* lutetium zirconium oxide (Lu2Zr2O7) (C2/m, monoclinic): SevenNet-l3i5+D3(BJ) (machine-learned potential) formation energy per atom -3.45 eV/atom
* Hf-Ta-Ni compound Hf3TaNi2 (Fmm2, orthorhombic): SevenNet-l3i5 (machine-learned potential) formation energy per atom -0.33 eV/atom